formula & case & theory & remark & H binding energy, E$_F$ at the valence band top of In$_{0.5}$Ga$_{0.5}$As, reference interstitial H 7.3 Å into In$_{0.5}$Ga$_{0.5}$As, positive when bound [eV] & hydrogen binding energy (> 0 if bound) relative to the interstitial 7.3 Å within In$_{0.5}$Ga$_{0.5}$As, E$_F$ at mid-gap of In$_{0.5}$Ga$_{0.5}$As [eV] & binding energy (positive if bound) relative to interstitial H 7.3 Å into the In$_{0.5}$Ga$_{0.5}$As, Fermi level at the CBM of In$_{0.5}$Ga$_{0.5}$As [eV] \\
\hline
Zn on Ga's site with added H near the interface of Al2O3 on cation-terminated In0.5Ga0.5As(001) & 3.4 Å into the In0.5Ga0.5As from interface 1, the upper cation-terminated (001) face of In0.5Ga0.5As against Al2O3 & HSE06 & one site in one model; not checked against measurements & 0.75 & 0.75 & 0.75 \\